DFT results

Compound & Case & Method & Remark & Result \\
\hline
hydroxyl-terminated beta-Ga2O3 (010) surface carrying 5.8 OH/nm² at terminal sites and 5.8 OH/nm² at bridging sites & C atom (in CH3O; bonded to 3 H and O) of the adsorbed product of the step OH* + MeOH → OMe* + H2O, at a coverage of 0.73/nm² & PBEsol ΔSCF on r²SCAN+rVV10 geometries & not checked against measurements; the product may have lower forms & C 1s BE shift referenced to C with 3 H and one O as bonded neighbours in methanol vapour -1.67 eV \\
aqueous cleavage of the Hf-N bond of Hf(NH2)3-NHHf(NH2)3 (a cluster model of a nitrogen-rich nitride of Hf) by OH⁻ & explicit solvation by 3 extra waters, 1 molar etchant, hydrolytic mechanism & ωB97M-V/C-PCM//B3LYP-D4 & this method missed its lab check; the metal has fewer neighbors than in many solids, so may react far more easily than its film; the metal may hold too few waters; ωB97M-V's barriers on metals are below measured ones; forms with a further bridge, which can be much lower, were left out & largest free energy barrier at 25 °C measured from the reactants or any preceding minimum 95.0 kJ/mol; log10 of the Eyring rate constant per bond (s⁻¹) at 25 °C and 1 M etchant -3.9 \\
Ta on Ni's site in amorphous Ni55W45 & mean over sites & DFT (r2SCAN) & not checked against measurements; a learned potential made the glass; only 2 sites gave a value; sites were chosen for an easy hop of the host's atom & dopant–vacancy pair binding energy, adjacent Ni vacancy, positive if attractive 0.11 eV \\
wurtzite SrO with 1 Be for Sr in 16 formula units & stress-free & r²SCAN+rVV10 & not checked against measurements; the wurtzite cell's phonons weren't tested & energy relative to the B1 phase 196.7 meV per formula unit \\